[r2SCAN+rVV10] AlHF₂ (C2): volume = 10 Å³/atom
[PBEsol] BaCdGeS₄ (Ama2): net magnetic moment = 0.0 μB/atom
[r2SCAN] Be-doped BP (10^18.4 cm⁻³) grown at 1100 °C with an anion share of 1 (remark: in holes, at the solubility limit): log10 of the doping limit per cm³ = 18.01
[r2SCAN] caesium zirconate (Cmcm): formation energy = -2.7 eV/atom
[HSE06] Rb₂Si₃B₂O₁₀ (I2₁2₁2₁): calculated band gap = 6.7 eV
[r2SCAN+rVV10] EuCd2As2 (P-3m1): volume = 25 Å³/atom
[r2SCAN] In6TeO12 (R-3): formation energy = -1.7 eV/atom
[HSE06] Ge(111) surface with 2/3 ML CF₃ and 1/3 ML P: ionisation potential = 6.28 eV, electron affinity = 5.53 eV
[r2SCAN] C11b HfPd₂(112) surface: surface energy = 1.8 J/m2
[HSE06] CsCuThTe₃ (Cmcm): calculated least direct gap = 1.81 eV
[r2SCAN+rVV10] VW(111) surface (Cmmm): surface energy = 3.4 J/m2
[PBEsol] Cu: the Cu(100) surface with 1 O and 1 H added, structure ffbc4a: energy from the start = -0.34 eV
[r2SCAN+U] PbMnSbO₆ (P312) (remark: the magnetic order is undecided): largest atomic moment = 2.58 μB, magnetisation = 0.26 T, size of the spin polarisation at Fermi level = 4 %, lead of parallel spins over the best other order = 1 meV per magnetic atom
[r2SCAN] ThAuSi (P6̄m2): density = 11.36 g/cm³, cohesive energy = 5.53 eV/atom, states at Fermi level = 0.76 per eV per atom
[PBEsol] ⅔ CH3 + ⅓ SiH3 on Ge(111) at +0.5% strain (remark: counted from the hydrogen-terminated face): added surface stress = -0.263 N/m
[HSE06] KLiS (P4/nmm): calculated band gap = 4.3 eV
[RPBE harmonic vibrations] Au₃Pd overlayer on Re(0001) (+0.8% strain, 90 °C): M-CO stretch of atop CO = 374 cm⁻¹
[r2SCAN] KNdTi₂O₆ (Amm2): volume = 15 Å³/atom
[r2SCAN] cesium hexafluoronickelate(IV) (Fm3̄m): volume = 20 Å³/atom
[r2SCAN+rVV10] TlPb₂Cl₇ (P2₁/m): net magnetic moment = 0.0 μB/atom
[r2SCAN] Nb-doped WSe₂ (10^20.6 cm⁻³) grown at 1025 °C with an anion share of 0.6: log10 of the holes per cm³ = 20.60, acceptor level = 0.0823 eV, log10 of the solubility per cm³ = 21.03, supersaturation = -0.282 eV
[r2SCAN] CsNaPd₄As₄ (Pmc2₁): density = 6.23 g/cm³, energy above competing phases = 34 meV/atom, cohesive energy = 3.46 eV/atom, states at Fermi level = 0.42 per eV per atom
[r2SCAN] Ti4NbGe3 (P-31m): net magnetic moment = 0.0 μB/atom
[HSE06, with the vacuum from r2SCAN+rVV10] ScOI (C2/m), (100) surface: ionisation energy by HSE06 at the most stable face = 6.25 eV, electron affinity by HSE06 = 3.18 eV